First-principles data

With GGA-PBEsol, we obtain for Co11Pb5 (Pm-3m, no. 221) an E_f of 0.53 eV/atom.
Calculations on ZrNbFe2AsP (Pmn21) with GGA-PBEsol yield an E_f of -0.91 eV/atom.
With HSE, we obtain for thortveitite-type In2Ge2O7 (C2/m) an E_f of -1.75 eV/atom.
Calculations on Mg2B (P-3m1, no. 164) with r²SCAN yield an E_f of -0.07 eV/atom.
With PET-OMat-S+D3(BJ) (machine-learned potential), we obtain for IrSbP (P21/c, no. 14) an E_f of -0.61 eV/atom.
Calculations on Mg2SiO4 (P-3m1, no. 164) with r²SCAN yield an E_f of -3.01 eV/atom. As measured, Mg2SiO4 (Pnma) has a formation enthalpy of -520.02 kcal/mol (298.15 K).
Calculations on Zr2CrTi3 (P63/mmc, no. 194) with r²SCAN (remark: doubtful: it includes the strain energy of another functional's geometry) yield an E_f of 0.14 eV/atom.
With vdW-DF2, we obtain for Ti3Fe2Ru4Si3 (Imm2, no. 44) an E_f of -0.60 eV/atom.
With TM, we obtain for Sr4AlGaTe8 (Pm) (remark: doubtful: it includes the strain energy of another functional's geometry) an E_f of -1.13 eV/atom.
Calculations on InGa5NP4As (R3) with PET-OMAD-S (machine-learned potential) yield an E_f of -0.30 eV/atom.
Calculations on Rb2CaZn2Se4 (C2/m) with GGA-PBEsol yield an E_f of -1.18 eV/atom.
With GGA-PBEsol, we obtain for Cs2GeF2Br4 (I4/mmm) an E_f of -1.77 eV/atom.
Calculations on RhPdZnGa (P4mm) with r2SCAN+rVV10 yield an E_f of -0.65 eV/atom.
With vdW-DF-cx, we obtain for Hf2TaMoSi2 (Pmc21, no. 26) (remark: doubtful: it includes the strain energy of another functional's geometry) an E_f of -0.76 eV/atom.
With r²SCAN, we obtain for NbMo2 (I4/mmm) an E_f of -0.12 eV/atom.
With HSE, we obtain for Sc2PdZn6 (C2/m, no. 12) (remark: doubtful: it includes the strain energy of another functional's geometry) an E_f of -0.38 eV/atom.